Relaxed structures from a DFT study of these cases:
- an N vacancy with added 2 H near the interface of Si3N4 on Si(001)
- an N vacancy near the interface of Si3N4 on Si(001)

They can include metastable forms and reference structures, such as a clean host or a free molecule. Learned potentials proposed many of the starting structures, and made any amorphous part.

A periodic cell (H20N71Si163, charge +3), relaxed in HSE06:
254
Lattice="11.5491 0 0 0 11.5491 0 0.5542 0.4135 28.1478" pbc="T T T"
N 6.81 3.552 0.018
N 11.365 5.025 0.089
Si 6.578 8.976 0.064
N 6.552 10.667 0.089
H 0.098 5.966 0.333
N 4.143 0.239 0.538
N 4.041 3.898 0.504
Si 9.691 0.455 0.738
Si 9.928 4.518 1.038
Si 9.731 8.468 0.958
Si 2.474 3.458 1.187
Si 2.539 11.514 1.225
Si 5.641 3.798 1.27
Si 2.82 7.733 1.33
Si 5.63 11.434 1.394
Si 5.213 7.841 1.552
Si 9.962 2.326 2.225
Si 2.127 5.677 2.352
Si 9.76 6.391 2.377
Si 5.887 5.822 2.527
Si 9.63 10.216 2.451
Si 5.99 1.908 2.598
Si 2.167 9.642 2.574
Si 2.254 1.781 2.713
Si 5.715 9.698 2.916
Si 8.034 2.152 3.737
Si 0.18 6.055 3.701
Si 0.194 2.134 3.798
Si 7.872 6.055 3.785
Si 0.098 9.898 3.754
Si 3.964 5.777 3.894
Si 7.828 9.86 3.935
Si 4.136 1.929 4.063
Si 3.841 9.745 4.216
Si 0.175 4.107 5.106
Si 7.929 4.078 5.118
Si 0.159 7.937 5.129
Si 0.16 0.218 5.203
Si 7.896 0.265 5.231
Si 7.852 7.902 5.236
Si 4.042 3.93 5.302
Si 3.946 7.711 5.314
Si 4.002 0.123 5.5
Si 9.825 4.061 6.517
Si 9.806 7.867 6.547
Si 9.807 0.178 6.607
Si 2.056 4.034 6.559
Si 6.017 4.034 6.557
Si 5.928 7.848 6.593
Si 2.014 7.855 6.604
Si 2.009 0.203 6.692
Si 6.012 0.188 6.685
Si 9.809 2.154 7.913
Si 2.047 5.939 7.95
Si 9.809 5.956 7.928
Si 2.034 2.158 7.983
Si 5.976 2.151 7.977
Si 5.966 5.938 7.951
Si 2.06 9.769 7.974
Si 5.967 9.759 7.974
Si 9.802 9.769 7.952
Si 4.005 2.16 9.287
Si 7.907 2.156 9.312
Si 11.681 2.156 9.343
Si 11.705 5.939 9.329
Si 4.005 5.964 9.274
Si 7.885 5.956 9.304
Si 7.88 9.743 9.337
Si 4.012 9.778 9.302
Si 11.71 9.748 9.351
Si 4.01 0.191 10.587
Si 7.888 0.189 10.595
Si 11.708 0.181 10.618
Si 3.997 4.077 10.669
Si 7.88 4.075 10.705
Si 11.709 4.067 10.732
Si 4.01 7.85 10.692
Si 7.87 7.824 10.735
Si 11.719 7.82 10.742
Si 2.095 0.212 11.946
Si 5.946 0.226 11.909
Si 5.915 4.093 12.03
Si 9.794 11.68 11.961
Si 2.106 4.086 12.08
Si 9.793 4.08 12.085
Si 2.112 7.834 12.111
Si 5.915 7.834 12.091
Si 9.791 7.792 12.106
Si 2.129 2.112 13.338
Si 5.881 2.132 13.294
Si 9.798 2.067 13.261
Si 2.068 9.862 13.312
Si 5.982 9.876 13.267
Si 9.799 9.771 13.35
Si 5.882 5.918 13.547
Si 2.129 5.932 13.585
Si 9.798 5.924 13.588
Si 7.845 2.014 14.521
Si 4.043 10.021 14.545
Si 11.715 2.042 14.591
Si 7.867 9.745 14.672
Si 11.715 9.798 14.708
Si 4.018 2.192 14.758
Si 7.808 5.852 14.914
Si 11.758 5.941 14.98
Si 4.019 5.932 15.085
Si 4.125 8.22 15.947
Si 7.852 11.72 15.93
Si 11.653 11.746 16.017
Si 4.015 0.283 16.091
Si 7.843 3.737 16.066
Si 11.679 3.811 16.1
Si 7.789 7.873 16.14
Si 11.858 7.997 16.235
Si 3.965 3.812 16.523
H 9.633 9.822 17.167
Si 9.695 0.674 17.283
Si 9.756 3.136 17.278
Si 9.767 8.324 17.29
Si 2.013 0.273 17.379
Si 5.913 8.519 17.432
Si 2.376 8.708 17.376
Si 6.011 11.668 17.362
Si 6.125 3.193 17.606
Si 1.789 3.345 17.71
N 6.069 10.112 18.174
N 2.157 10.287 18.249
N 6.209 1.52 18.472
N 1.674 1.68 18.499
N 2.784 7.468 18.56
N 5.663 7.348 18.704
H 6.388 6.642 18.756
H 6.846 10.078 18.841
N 9.727 3.96 18.902
N 1.294 4.554 18.947
H 11.588 7.291 18.918
N 6.578 4.292 18.953
N 3.97 5.094 19.436
Si 4.191 6.837 19.372
Si 9.986 11.133 19.384
Si 1.369 7.437 19.546
N 11.206 9.89 19.461
Si 9.897 8.694 19.599
Si 8.155 4.055 19.674
Si 11.285 4.249 19.721
Si 1.321 10.21 19.776
Si 0.819 1.39 20.041
H 4.076 2.253 20.04
Si 5.295 4.274 20.149
N 8.821 10.051 20.119
Si 6.342 1.59 20.2
Si 2.41 4.987 20.241
N 10.727 0.826 20.258
H 10.118 1.631 20.323
N 4.845 2.578 20.632
N 0.427 2.93 20.638
N 1.72 8.815 20.564
N 7.625 2.635 20.676
N 1.73 6.423 20.826
H 4.064 10.036 20.829
N 1.732 11.621 20.814
N 9.338 7.732 20.981
H 6.236 8.61 20.989
N 8.331 5.029 21.12
N 10.91 5.067 21.241
N 4.216 7.155 21.163
N 5.929 0.492 21.484
Si 2.663 7.785 21.508
H 6.537 5.549 21.597
Si 8.425 9.187 21.572
N 5.73 4.935 21.679
Si 9.578 6.135 21.674
N 6.704 9.155 21.711
N 3.03 4.478 21.81
N 4.044 10.173 21.84
Si 11.141 3.491 21.984
Si 8.184 3.569 21.994
Si 4.67 1.522 22.212
Si 4.313 5.733 22.21
Si 2.824 11.39 22.195
Si 5.737 10.454 22.259
N 9.673 2.845 22.421
H 11.64 8.57 22.398
H 11.031 11.572 22.771
N 11.342 7.833 23.027
Si 2.044 4.165 23.137
N 2.45 8.055 23.102
N 0.691 3.17 23.213
N 9.036 9.505 23.209
N 9.305 6.359 23.429
N 8.185 0.894 23.827
N 5.333 1.99 23.778
N 7.884 3.748 23.782
Si 9.868 8.051 23.824
N 2.163 10.832 23.775
N 10.895 11.582 23.782
Si 9.11 2.304 23.915
N 4.331 5.988 23.935
Si 1.169 7.306 23.874
N 1.556 5.654 24.023
N 6.037 10.76 23.967
H 6.938 3.555 24.122
H 4.452 7.9 24.249
Si 9.245 11.035 24.16
Si 2.676 9.2 24.325
Si 6.533 0.811 24.418
N 3.004 3.642 24.427
Si 8.465 5.374 24.574
N 4.302 8.783 24.727
Si 0.834 11.521 24.728
Si 11.953 2.709 24.81
Si 2.99 5.325 24.923
Si 4.361 2.797 25.039
N 7.102 6.279 24.962
N 10.261 2.513 25.085
Si 5.548 5.657 25.076
H 11.999 4.932 25.196
N 1.408 8.31 25.289
Si 5.564 9.732 25.302
N 1.276 1.487 25.506
N 10.107 8.377 25.537
N 5.187 4.133 25.766
N 8.813 10.825 25.824
N 11.945 4.142 25.872
N 6.555 1.004 26.135
N 9.133 4.828 26.072
N 11.969 10.652 26.083
Si 11.688 8.982 26.236
N 3.889 1.716 26.273
Si 10.279 3.641 26.342
N 6.993 8.834 26.273
Si 8.83 9.219 26.349
Si 6.811 7.088 26.517
N 4.744 10.578 26.496
N 2.835 5.429 26.615
N 5.248 6.486 26.619
Si 2.292 1.7 26.942
Si 7.995 0.398 26.997
Si 5.021 0.63 26.98
H 4.06 10.032 27.002
Si 4.482 5.048 27.146
Si 1.445 4.592 27.236
H 10.54 3.172 27.694
N 7.862 6.599 27.725
N 9.043 1.379 27.799
Si 8.582 5.072 27.761
Si 11.992 11.051 27.776
N 2.054 3.171 27.914
H 3.003 8.33 28.044
N 11.601 9.239 27.984
N 2.021 11.876 27.975
H 7.692 2.996 28.098
H 8.435 7.33 28.132
N 8.852 9.024 28.051

A periodic cell (H20N71Si163, charge +1), relaxed in HSE06:
254
Lattice="11.5491 0 0 0 11.5491 0 0.5542 0.4135 28.1478" pbc="T T T"
N 6.87 3.53 0.03
Si 6.551 8.941 0.035
N 11.415 5.02 0.139
N 6.517 10.628 0.079
H 0.147 5.969 0.348
N 4.138 0.215 0.54
N 4.056 3.879 0.461
Si 9.688 0.456 0.775
Si 9.717 8.488 0.949
Si 9.928 4.569 1.014
Si 2.494 3.438 1.157
Si 5.652 3.782 1.228
Si 2.532 11.513 1.215
Si 2.817 7.715 1.34
Si 5.624 11.406 1.385
Si 5.209 7.824 1.554
Si 9.952 2.359 2.214
Si 2.139 5.65 2.349
Si 9.774 6.413 2.382
Si 5.886 5.8 2.514
Si 9.633 10.214 2.472
Si 5.988 1.896 2.578
Si 2.164 9.636 2.569
Si 2.261 1.783 2.708
Si 5.713 9.68 2.917
Si 8.029 2.151 3.727
Si 0.192 6.051 3.702
Si 0.191 2.138 3.784
Si 7.875 6.052 3.775
Si 0.1 9.882 3.762
Si 3.97 5.767 3.894
Si 7.823 9.851 3.942
Si 4.142 1.919 4.058
Si 3.838 9.737 4.214
Si 0.177 4.101 5.107
Si 7.926 4.075 5.114
Si 0.169 7.924 5.139
Si 0.16 0.218 5.195
Si 7.892 0.264 5.229
Si 7.849 7.891 5.238
Si 4.044 3.919 5.303
Si 3.948 7.702 5.315
Si 4.004 0.116 5.499
Si 9.824 4.053 6.516
Si 9.807 7.857 6.549
Si 9.806 0.173 6.604
Si 2.058 4.026 6.562
Si 6.018 4.028 6.56
Si 2.02 7.846 6.614
Si 5.927 7.84 6.599
Si 2.009 0.199 6.69
Si 6.012 0.181 6.688
Si 9.808 2.146 7.916
Si 9.808 5.946 7.933
Si 5.977 2.145 7.981
Si 2.035 2.151 7.987
Si 2.05 5.929 7.959
Si 5.965 5.931 7.957
Si 2.062 9.765 7.979
Si 5.968 9.753 7.979
Si 9.802 9.762 7.953
Si 7.908 2.148 9.318
Si 11.681 2.147 9.349
Si 4.007 2.153 9.294
Si 7.884 5.947 9.312
Si 11.705 5.929 9.336
Si 4.006 5.954 9.286
Si 7.881 9.735 9.343
Si 4.014 9.772 9.309
Si 11.71 9.74 9.355
Si 4.013 0.185 10.596
Si 7.888 0.181 10.603
Si 11.707 0.173 10.627
Si 3.999 4.068 10.682
Si 7.88 4.065 10.715
Si 11.709 4.057 10.742
Si 4.011 7.843 10.702
Si 7.868 7.816 10.744
Si 11.72 7.812 10.749
Si 5.947 0.219 11.922
Si 2.096 0.204 11.954
Si 5.917 4.082 12.046
Si 9.791 11.672 11.972
Si 2.107 4.076 12.092
Si 9.793 4.069 12.097
Si 2.113 7.826 12.121
Si 5.915 7.826 12.106
Si 9.791 7.782 12.115
Si 5.881 2.121 13.314
Si 9.792 2.057 13.277
Si 2.073 9.855 13.323
Si 5.981 9.87 13.283
Si 2.132 2.101 13.35
Si 9.797 9.759 13.36
Si 2.134 5.923 13.598
Si 5.882 5.909 13.565
Si 9.797 5.914 13.6
Si 7.842 2.006 14.549
Si 11.716 2.033 14.599
Si 4.044 10.015 14.567
Si 7.868 9.736 14.689
Si 11.715 9.792 14.713
Si 4.016 2.185 14.778
Si 7.809 5.837 14.934
Si 11.759 5.93 14.989
Si 4.019 5.911 15.107
Si 4.134 8.205 15.958
Si 7.857 11.707 15.954
Si 11.652 11.738 16.027
Si 4.016 0.278 16.117
Si 7.823 3.727 16.098
Si 11.681 3.8 16.107
Si 7.795 7.863 16.158
Si 11.867 7.992 16.238
Si 3.963 3.79 16.56
H 9.65 9.828 17.127
Si 9.704 0.68 17.303
Si 9.756 3.138 17.288
Si 9.778 8.336 17.294
Si 2.005 0.267 17.402
Si 2.389 8.695 17.389
Si 6.017 11.66 17.393
Si 5.914 8.492 17.459
Si 6.112 3.166 17.656
Si 1.776 3.325 17.732
N 6.068 10.09 18.182
N 2.162 10.272 18.249
N 6.24 1.507 18.471
N 1.625 1.669 18.502
N 2.785 7.446 18.554
N 5.654 7.31 18.714
H 6.36 6.582 18.751
N 9.732 3.955 18.898
N 1.273 4.538 18.942
H 11.597 7.313 18.896
H 6.809 10.062 18.889
N 6.539 4.247 18.996
N 3.96 5.052 19.441
Si 4.181 6.786 19.392
Si 10.005 11.168 19.424
Si 1.371 7.426 19.543
N 11.222 9.921 19.465
Si 9.916 8.725 19.598
Si 8.14 4.029 19.674
Si 11.276 4.24 19.743
Si 1.345 10.212 19.796
Si 0.849 1.399 20.096
N 8.835 10.073 20.122
Si 6.338 1.606 20.23
Si 5.234 4.155 20.236
Si 2.398 4.96 20.247
N 10.749 0.845 20.313
H 10.134 1.635 20.461
N 1.723 8.799 20.562
N 4.934 2.527 20.739
N 7.713 2.597 20.659
N 0.468 2.954 20.703
N 1.706 6.403 20.813
N 1.771 11.608 20.819
H 4.077 9.808 20.86
N 9.355 7.749 20.956
H 6.247 8.507 21.018
N 8.318 5.04 21.094
N 10.894 5.095 21.226
N 4.179 7.133 21.168
N 6.037 0.408 21.463
H 6.476 5.619 21.549
Si 2.624 7.75 21.532
Si 9.554 6.147 21.645
Si 8.431 9.187 21.562
N 5.718 4.962 21.701
N 6.725 9.085 21.705
N 3.02 4.498 21.81
N 4.085 10.066 21.843
Si 8.192 3.577 21.976
Si 11.174 3.57 22.047
Si 4.735 1.451 22.122
H 2.604 2.058 22.23
Si 4.269 5.706 22.213
Si 5.771 10.408 22.23
Si 2.945 11.366 22.171
N 9.694 2.907 22.442
H 11.609 8.693 22.433
Si 2.329 3.354 22.84
H 11.027 11.594 22.756
N 11.324 7.941 23.047
N 2.431 8.056 23.126
N 9.012 9.531 23.202
N 0.68 3.266 23.293
N 9.275 6.403 23.396
N 8.195 0.905 23.822
N 5.336 1.922 23.762
N 7.86 3.764 23.756
Si 9.839 8.085 23.814
N 2.201 10.863 23.764
N 10.905 11.572 23.768
Si 9.102 2.333 23.913
N 4.205 5.954 23.924
Si 1.12 7.434 23.944
N 6.07 10.719 23.951
H 6.91 3.572 24.081
N 1.355 5.801 24.178
Si 9.25 11.055 24.153
H 4.424 7.882 24.253
Si 2.697 9.246 24.311
Si 6.537 0.784 24.394
N 3.039 3.539 24.357
Si 8.411 5.412 24.526
H 0.597 5.295 24.623
N 4.303 8.77 24.727
Si 0.848 11.555 24.71
Si 2.83 5.215 24.788
Si 11.931 2.772 24.875
N 7.019 6.297 24.893
Si 4.41 2.755 25.02
Si 5.464 5.648 25.028
N 10.224 2.51 25.105
N 1.411 8.466 25.31
Si 5.564 9.724 25.282
N 1.296 1.51 25.483
N 10.099 8.395 25.534
N 5.232 4.099 25.724
N 8.801 10.819 25.821
N 11.898 4.066 25.983
N 9.102 4.908 26.014
N 6.556 0.976 26.127
N 11.901 10.742 26.088
Si 11.663 9.069 26.23
N 3.904 1.719 26.29
Si 10.256 3.715 26.295
N 6.973 8.818 26.277
Si 8.815 9.214 26.342
N 2.825 5.293 26.517
Si 6.753 7.062 26.471
N 4.734 10.569 26.477
N 5.194 6.46 26.589
Si 2.294 1.716 26.928
H 4.022 10.029 26.948
Si 5.021 0.615 26.972
Si 7.98 11.919 26.999
Si 4.454 4.988 27.074
Si 1.411 4.556 27.206
H 10.108 3.23 27.661
Si 8.588 5.095 27.715
N 7.789 6.588 27.702
Si 11.976 11.099 27.779
N 9.002 1.305 27.878
N 2.064 3.16 27.951
N 8.834 9.002 28.048
N 11.58 9.289 27.983
N 2.018 11.884 27.971
H 7.767 2.977 28.122
H 8.38 7.328 28.072
H 2.992 8.307 28.057

A periodic cell (H20N71Si163, charge +1), relaxed in HSE06:
254
Lattice="11.5491 0 0 0 11.5491 0 0.5542 0.4135 28.1478" pbc="T T T"
N 6.862 3.55 0.037
Si 6.562 8.96 0.026
N 11.396 5.031 0.116
N 6.521 10.649 0.073
H 0.097 5.994 0.298
N 4.047 3.958 0.489
N 4.144 0.192 0.559
Si 9.688 0.476 0.77
Si 9.921 4.561 1
Si 9.724 8.498 0.955
Si 2.488 3.479 1.161
Si 5.65 3.812 1.231
Si 2.537 11.524 1.236
Si 2.82 7.736 1.342
Si 5.636 11.413 1.395
Si 5.216 7.841 1.546
Si 9.954 2.37 2.216
Si 2.128 5.676 2.352
Si 9.771 6.411 2.372
Si 5.891 5.821 2.517
Si 9.636 10.228 2.473
Si 5.984 1.915 2.574
Si 2.164 9.649 2.582
Si 2.266 1.81 2.705
Si 5.725 9.686 2.922
Si 8.027 2.164 3.724
Si 0.183 6.066 3.702
Si 0.194 2.151 3.784
Si 7.878 6.067 3.776
Si 0.099 9.894 3.768
Si 3.968 5.784 3.89
Si 7.831 9.861 3.947
Si 4.142 1.937 4.059
Si 3.846 9.749 4.216
Si 0.174 4.115 5.105
Si 7.924 4.088 5.112
Si 0.162 7.937 5.142
Si 0.16 0.232 5.196
Si 7.89 0.277 5.227
Si 7.851 7.902 5.243
Si 4.042 3.937 5.301
Si 3.947 7.714 5.316
Si 4.002 0.13 5.498
Si 9.821 4.065 6.514
Si 9.804 0.186 6.602
Si 2.055 4.039 6.56
Si 6.016 4.041 6.559
Si 2.017 7.858 6.612
Si 5.925 7.851 6.599
Si 9.805 7.868 6.554
Si 2.007 0.209 6.69
Si 6.009 0.193 6.686
Si 9.804 2.158 7.914
Si 9.804 5.955 7.933
Si 2.03 2.162 7.986
Si 5.971 2.157 7.978
Si 2.045 5.94 7.958
Si 5.961 5.942 7.957
Si 2.057 9.775 7.978
Si 5.962 9.764 7.977
Si 9.797 9.776 7.953
Si 4.001 2.162 9.292
Si 7.902 2.158 9.314
Si 11.676 2.157 9.347
Si 11.7 5.939 9.337
Si 4 5.964 9.284
Si 7.88 5.957 9.31
Si 7.875 9.745 9.341
Si 4.008 9.781 9.309
Si 11.704 9.751 9.355
Si 4.004 0.195 10.595
Si 7.879 0.192 10.599
Si 11.698 0.183 10.626
Si 3.991 4.076 10.68
Si 7.873 4.074 10.71
Si 11.701 4.065 10.74
Si 7.862 7.825 10.74
Si 11.71 7.822 10.749
Si 4.003 7.851 10.701
Si 5.939 0.227 11.919
Si 2.087 0.212 11.953
Si 5.91 4.089 12.04
Si 9.78 11.679 11.969
Si 2.098 4.082 12.089
Si 9.782 4.076 12.093
Si 2.103 7.833 12.12
Si 5.909 7.832 12.101
Si 9.78 7.791 12.116
Si 5.872 2.13 13.309
Si 9.779 2.064 13.272
Si 2.061 9.862 13.321
Si 5.976 9.876 13.276
Si 2.118 2.109 13.351
Si 9.78 9.77 13.361
Si 2.119 5.927 13.595
Si 5.875 5.913 13.558
Si 9.784 5.919 13.597
Si 7.831 2.013 14.546
Si 11.698 2.038 14.598
Si 4.039 10.017 14.556
Si 7.852 9.743 14.694
Si 11.701 9.797 14.708
Si 4.007 2.191 14.771
Si 7.796 5.844 14.934
Si 11.743 5.93 14.986
Si 4.01 5.919 15.095
Si 4.126 8.207 15.947
Si 7.843 11.719 15.957
Si 11.636 11.742 16.023
Si 4.014 0.279 16.103
Si 7.819 3.731 16.099
Si 11.651 3.8 16.11
Si 7.778 7.866 16.161
Si 11.842 7.993 16.227
Si 3.946 3.802 16.545
H 9.623 9.824 17.136
Si 9.689 0.671 17.309
Si 9.735 3.131 17.311
Si 9.76 8.332 17.299
Si 2.005 0.257 17.375
Si 2.369 8.684 17.361
Si 6.004 11.666 17.398
Si 5.895 8.498 17.459
Si 6.099 3.183 17.644
Si 1.759 3.332 17.718
N 6.061 10.097 18.18
N 2.154 10.26 18.219
N 6.189 1.523 18.5
N 1.661 1.661 18.487
N 2.759 7.423 18.521
N 5.619 7.312 18.709
H 6.36 6.629 18.807
N 9.704 3.936 18.928
N 1.248 4.539 18.931
H 11.57 7.31 18.866
H 6.791 10.067 18.898
N 6.527 4.261 18.992
N 3.919 5.039 19.43
Si 4.145 6.786 19.377
N 11.219 9.898 19.441
Si 9.991 11.136 19.418
Si 1.346 7.416 19.506
Si 9.916 8.698 19.609
Si 8.122 4.05 19.72
Si 11.261 4.216 19.759
Si 1.342 10.192 19.766
Si 0.839 1.37 20.059
H 4.108 2.079 20.05
N 8.838 10.038 20.138
Si 6.378 1.578 20.247
Si 5.228 4.208 20.196
N 10.75 0.819 20.282
Si 2.354 4.944 20.262
H 10.152 1.591 20.549
N 1.727 8.783 20.535
N 4.817 2.432 20.701
N 7.613 2.671 20.726
N 0.504 2.923 20.661
N 1.643 6.387 20.786
N 1.771 11.591 20.784
N 9.382 7.725 20.969
N 8.331 5.054 21.125
H 6.251 8.453 21.071
H 4.072 9.455 21.109
N 4.129 7.136 21.153
N 10.912 5.034 21.268
N 6.489 11.838 21.384
Si 2.545 7.689 21.523
H 6.54 5.448 21.628
Si 8.439 9.146 21.588
N 5.668 4.925 21.678
Si 9.592 6.133 21.693
N 4.191 10.226 21.749
H 7.392 0.489 21.821
N 2.999 4.53 21.825
N 6.732 9.017 21.767
Si 11.236 3.474 22.049
Si 8.259 3.597 22.048
Si 2.922 11.334 22.137
Si 4.262 5.721 22.223
Si 5.837 10.42 22.227
Si 4.161 1.768 22.421
N 9.752 2.76 22.358
H 11.6 8.796 22.517
H 11.038 11.597 22.77
Si 2.522 3.297 22.906
N 11.33 7.982 23.053
N 2.438 8.079 23.105
N 0.831 3.084 23.218
N 9.014 9.538 23.216
N 9.305 6.415 23.426
N 7.994 3.804 23.747
N 2.199 10.853 23.738
N 8.198 0.946 23.826
N 5.239 1.934 23.814
Si 9.843 8.085 23.838
N 10.92 11.547 23.78
Si 9.111 2.406 23.913
N 4.239 5.969 23.932
Si 1.122 7.465 23.944
N 6.109 10.767 23.937
N 1.366 5.831 24.151
H 4.464 7.894 24.241
Si 9.252 11.081 24.161
Si 2.72 9.255 24.308
Si 6.526 0.848 24.399
N 3.037 3.617 24.484
Si 8.412 5.332 24.507
H 0.619 5.316 24.61
N 4.34 8.802 24.678
Si 0.857 11.556 24.718
Si 12.012 2.767 24.847
Si 2.837 5.293 24.826
N 7.059 6.294 24.899
Si 5.509 5.646 25.041
N 10.299 2.532 25.059
Si 4.424 2.821 25.127
N 1.44 8.481 25.313
Si 5.597 9.755 25.26
N 1.334 1.499 25.502
N 10.121 8.418 25.551
N 5.238 4.151 25.813
N 8.817 10.851 25.829
N 11.96 4.094 25.922
N 9.133 4.892 26.028
N 6.555 1.004 26.133
N 11.928 10.746 26.101
Si 11.685 9.077 26.242
Si 10.319 3.725 26.266
N 7.002 8.847 26.266
Si 8.837 9.244 26.348
N 3.919 1.748 26.358
Si 6.793 7.085 26.451
N 4.743 10.586 26.452
N 2.82 5.41 26.557
N 5.217 6.529 26.578
H 4.049 10.026 26.926
Si 7.985 0.4 26.998
Si 5.032 0.619 26.991
Si 2.301 1.734 26.957
Si 4.453 5.09 27.106
Si 1.423 4.594 27.189
H 10.265 3.239 27.643
Si 8.593 5.093 27.698
N 7.817 6.603 27.694
Si 11.984 11.112 27.79
N 9.003 1.34 27.877
N 2.071 3.202 27.945
N 11.595 9.299 27.996
N 2.016 11.906 28
H 7.751 2.995 28.123
H 8.409 7.332 28.075
H 2.992 8.335 28.061
N 8.846 9.029 28.054
